First-principles data

Cs2MoNaF6 (space group Fm-3m), +2.4% biaxial strain in the (111) plane by PET-OMat-S (machine-learned potential) → energy relative to the unstrained structure 4.163 meV/atom, average in-plane stress (tensile positive) 1.461 GPa
AuCuSn2 (space group P-3m1), -1.5% biaxial strain in the (10-10) plane by PBEsol → average DOS within approximately ±0.2 eV of the Fermi level 0.316 states/eV per atom, average Fermi velocity 11.39 10⁵ m/s, energy relative to the unstrained structure 3.201 meV/atom, average in-plane stress (tensile positive) -1.746 GPa
LuIn3 (space group Pm-3m) by MACE-MPA-0 (machine-learned potential) (remark: without LO-TO splitting) → highest-frequency Γ mode without LO–TO splitting 126 1/cm
BaNiSn4 (space group Pnma) by PBE → volume 28.6 Å³ per atom